Calculated properties

rev-vdW-DF2 run on Si(100)-(2×1), with one H on each dimer atom, band of the umbrella of CH3 bonded to Si (3 modes per cell) at the reacting site after the step Si-H* + SiMe3Cl → Si-SiMe3* + HCl, 1.2 nm² cell (remark: not checked against measurements; the product may have lower forms) finished: IR intensity per cell with the field normal to the surface = 3.6 km/mol
DFT (PBEsol) run on amorphous SiO2 surface carrying 4.1 × 10¹⁴ OH/cm², band of the rock of SiH2 bonded to I and O (mixed with the skeletal bend at SiH2 bonded to I and O; twist of SiH2 bonded to I and O; one mode per cell) at the reacting site after the step O-H* + SiH2I2 → O-SiH2I* + HI, simulation cell of 1.5 nm² (remark: not checked against measurements; one small patch, and a learned potential made the glass; the product may have lower forms) finished: IR intensity per cell with the field normal to the surface = 2.2 km/mol